Computed values

Formula	Symmetry	Case	Theory	Remark	Result
tetragonal ScTi2Ga4 (101) surface	I4/mmm, #139	12.5 Å film	DFT-PBEsol	-	density of states within about 0.2 eV of the Fermi level 0.910 states/eV per atom
γ′-TiCo3 (311) surface	-	4.3 Å film	DFT-r2SCAN	doubtful	calculated band gap 0.00 eV